r²SCAN gives H interstitial near the amorphous Al<sub>2</sub>O<sub>3</sub>/amorphous InGaZn<sub>4</sub>O<sub>7</sub> interface (depth of 1.5 Å in amorphous Al<sub>2</sub>O<sub>3</sub> from interface 2, 1 O neighbor(s) in charge state +1, 2 In neighbor(s) in charge state -1, E<sub>F</sub> = E<sub>VBM</sub> of a-InGaZn<sub>4</sub>O<sub>7</sub>, referenced to molecular H<sub>2</sub>) (remark: one site in one model; not checked against measurements) an E<sub>form</sub>(q = +1) of -1.77 eV.
scalar-relativistic r2SCAN gives the zirconium–lanthanum neutral-atom pair in isolation (collision treated classically, repulsive wall only, lowest state found, as a function of relative translational energy) (remark: not checked against measurements) a diffusion cross-section Q⁽¹⁾ at E = 100 eV of 5.51 Å², a diffusion cross-section Q⁽¹⁾ at E = 300 eV of 3.52 Å², a diffusion cross-section Q⁽¹⁾ at E = 1000 eV of 1.92 Å² and a diffusion cross-section Q⁽¹⁾ at E = 3000 eV of 1.04 Å².
r2SCAN+rVV10 predicts that the reaction Hf(NEtMe)4 → C12H31HfN4* + H* (by C-H scission; Hf(NEtMe)4 = tetrakis(ethylmethylamido)hafnium) at a full inhibitor layer of 3-hexyne (bound by hexyne → C6H9* + ½ H2; 2.7 per nm²) on clean copper (111) surface (A = 1.48 nm² per cell) (remark: not checked against measurements; an unconfirmed saddle; the inhibitors move aside, over an unknown barrier) has a transition-state level, with the zero of energy at the separated reactants of 0.77 eV, a transition-state energy relative to the adsorbed state of 1.58 eV and a ΔE<sub>TS</sub>, inhibited minus uninhibited surface, each at its best site of 2.10 eV.
HSE predicts that interstitial N in cubic dysprosium(III) oxide has a N–O nearest-neighbour bond length for charge +3 of 1.26 Å, a N–O nearest-neighbour bond length for charge +2 of 1.35 Å, a N–O nearest-neighbour bond length for charge 0 of 1.35 Å and a N–O nearest-neighbour bond length for charge -1 of 1.48 Å.
HSE predicts that a missing Si atom close to the Si<sub>3</sub>N<sub>4</sub>/Si(001) heterointerface (3.8 Å into the Si from interface 2, at a site bonded to 4 Si) (remark: one site in one model; includes a wider rearrangement of the stack; this method missed its lab check) has an ε(0/-1) − E<sub>VBM</sub>, Si of 0.68 eV, a (0/-1) charge transition level below the CBM of Si of 0.45 eV, a defect level (0/-1) above E<sub>V</sub> of a-Si<sub>3</sub>N<sub>4</sub> of 2.08 eV and an E<sub>c</sub> − E(0/-1), amorphous Si<sub>3</sub>N<sub>4</sub> of 2.36 eV.
r²SCAN predicts that As on the In site in c-indium sesquioxide (charge +2, on the In site with 6 O at 2.18 Å, atom: O with 1 As at 1.88 Å and 3 In at 2.25 to 2.35 Å, 1.9 Å from the defect) has a ground-state q<sub>Bader</sub>(O) of -1.23 e and a Δq<sub>Bader</sub>(O) relative to the pristine bulk of 0.06 e.
harmonic transition-state theory on RPBE//rev-vdW-DF2 gives the reaction Al(CH3CH(CH2)CH3)(CH3CH(CH3)O)* → Al(CH3CH(CH2)CH3)* + CH3CH(CH3)O* on Al-terminated Al3Ti(110) (remark: the saddle has no imaginary mode on a rigid slab) a log10 of the forward rate constant in s⁻¹ at 200 °C of 4.3, a log10 of the forward rate constant in s⁻¹ at 300 °C of 5.7, a log10 of the forward rate constant in s⁻¹ at 400 °C of 6.7 and a log₁₀(k_−1/s⁻¹), reverse step, per site with θ = 1 for each reacting adsorbate, T = 300 °C of 7.4.
HSE predicts that O_i in a-In-Ga-Zn-O (In:Ga:Zn = 1:1:4) (at a site where it rests at charge 0 as a peroxide ion, with O bonded to Zn at 2.03 Å, Zn at 2.10 Å, Zn at 2.11 Å, and O bonded to Zn at 1.96 Å, In at 2.26 Å) (remark: a learned potential made the glass; not checked against measurements, and a related check on crystals missed; the RPA puts such levels lower in energy; one site in one model) has a (0/-2) thermodynamic transition level below the conduction band edge of 0.72 eV.
PW6B95-D3(BJ)//ωB97X-D3(BJ) predicts that the reactant complex of the gas-phase ligand exchange Ni(CH2CHCH2)Cp + AlCl3 → Ni(CH2CHCH2)Cl + AlCpCl2 (singlet) (remark: not checked against measurements; spin-contaminated) has a 298 K enthalpy referenced to the isolated reactants of -88.0 kJ mol⁻¹.
rev-vdW-DF2 gives the band of the bend of PH bonded to Ga, In and P (the higher in wavenumber of 2 such; one mode per cell) at the reacting site before the step PH3(g) + H* → PH2* + H2(g) (at a surface P atom; with one H on each dimer) on H-covered In0.5Ga0.5P(001)-2×2 (in-plane cell area of 1.3 nm²) a harmonic frequency of 719 cm^-1.
rev-vdW-DF2 gives Ru(CH3C(O)CHC(CH2)O)(acac)2 adsorbed on Ru(0001) precovered with 15.7 Si per nm² (1.59 nm² cell, acac: acetylacetonate) (remark: the search may have missed a lower arrangement of the layer) a net charge of the adsorbed species by Bader analysis of -4.08 e, an adsorption-induced work function change of -1.07 eV and a top harmonic vibrational frequency of the adsorbed species of 3167 cm^-1.
r²SCAN gives an In atom (with a share of the trapped electrons; neighbours O at 2.16, 2.18 and 2.32 Å; H at 2.12 Å; nearest metal Zn at 2.63 Å; 1.94 Å from the defect) at an O vacancy holding one H (charge -1; as H on metal; the missing O was bonded to 2 In and 1 Zn; nearest metals In at 1.9 Å, Zn at 2.2 Å, In at 2.2 Å, Ga at 3.3 Å and Ga at 3.6 Å) in amorphous InGaZnO<sub>4</sub> (a-InGaZnO<sub>4</sub>) (remark: such values missed their lab check, which had only other elements; a learned potential made the glass; it may ionize in a larger cell; metals trap two of the electrons, and in HSE06 such forms are almost never as stable as charge +1; includes a lasting rearrangement of the glass) a ¹¹⁵In NQCC (C_Q) of -374 MHz and a quadrupolar asymmetry parameter η<sub>Q</sub> of 0.69.
r²SCAN gives an O atom (bonded to 2 Ga and 1 Zn; 3.71 Å from the defect) at an O vacancy holding two H (charge +2; as one H on metal and a hydroxyl; the missing O was bonded to 1 Ga and 3 Zn; nearest metals Ga at 1.7 Å, Zn at 2.0 Å, Zn at 2.1 Å, Zn at 2.4 Å and Ga at 3.3 Å) in In-Ga-Zn oxide (amorphous, 1:3:6 metal atomic ratio) (remark: such values missed their lab check; a learned potential made the glass; includes a lasting rearrangement of the glass) a ¹⁷O quadrupole coupling C_Q (eQV_zz/h) of 4.27 MHz and a quadrupolar asymmetry parameter η<sub>Q</sub> of 0.47.
r2SCAN+rVV10 gives Si(111), with one H on each top Si atom, after replacing 7.8 H per nm² by I (1.15 nm² cell) (remark: from a provisional projection) an I-Si ICOHP (avg.), added I attached to 1 Si of -5.51 eV and an ICOBI_avg (I–Si) for added I with 1 I–Si bonds of 0.97.
r²SCAN gives interstitial Cu at the As core of the Lomer edge dislocation in GaAs [F-43m] (Burgers vector 1/2⟨110⟩, line along ⟨110⟩, glide plane (001), core structure: 5/7 ring, one defect per 16.0 Å of line) (remark: this method missed its lab check in Si; the clean dislocation would itself be charged; includes the potential of a charged line, which depends on the cell; the crystal between the cell's cores is strongly sheared) a binding energy to the dislocation, positive if they attract, Fermi level 47% of the way up the gap, charge -1 at the core and +1 in the bulk of 0.42 eV.
r2SCAN+rVV10//rev-vdW-DF2 predicts that the elementary step *SiH<sub>2</sub>OC(CH<sub>3</sub>)(CHC(CH<sub>3</sub>)(O)) → *acac + *SiH<sub>2</sub> over IrSi(011) (Si-terminated, cell with b < a < c) (acac: acetylacetonate) (remark: the same calculation in rev-vdW-DF2 missed its lab check; the saddle is mainly another motion than the bond's breaking) has an E<sub>a</sub> from the adsorbed reactant of 1.31 eV.